Computed values

Compound, Space group, Case, Functional, Remark, Result
monoclinic HfO2, "P21/c, #14", "Va_O–Ba_Hf complex, 3-coordinate O site, mean O–Hf bond length 2.08 Å, spin-only moments 0 μB (charge -2) and 1 μB (charge -3)", r2SCAN, "a lower electronic state was found; one charge would lose its carrier to a band; such barriers missed their lab check, and real ones can be far lower", "height of the crossing point above the initial-state minimum in the configuration coordinate diagram, electron capture at q = -2 0.27 eV"
4H-SiC, -, "Va_Si–P_Si complex, Si h site and Si k site, spin polarization 2 μB at q=+1, 3 μB at q=0, metastable atomic arrangement at q=+1", HISS, "the same atoms are lower as another defect; may be a broken-symmetry spin state; the spin is unsure; such barriers missed their lab check, and real ones can be far lower", "classical h⁺ capture barrier (CCD curve crossing, q_initial = 0) 0.39 eV; Marcus hole-capture barrier, q = 0 0.48 eV"